Calculated properties

Crystal	Symmetry	Case	Method	Remark	Directional harmonic mean hole mass ⟨1/mh*⟩⁻¹ [m_0]
MgCdZnO3	Cm	-	DFT (LDA)	-	0.464
PbZrO3	P4mm	(100) in-plane biaxial strain of +3.6%, no out-of-plane cell relaxation	DFT-PBE	doubtful	0.650